Within WC, As1 Mo2 Sb1 in P-6m2 is found to have a density of states within about 0.2 eV of the Fermi level of 0.560 states/eV per atom and a mean Fermi velocity of 4.721 10⁵ m/s. hexagonal NiSe was studied in vdW-DF2, where its density of states within about 0.2 eV of the Fermi level equals 0.784 states/eV per atom and its mean Fermi velocity equals 3.278 10⁵ m/s.